Simulation summary

DFT-r2SCAN predicts that monoclinic ZrCu2Al4 in #11 has a formation energy per atom of -0.37 eV atom⁻¹.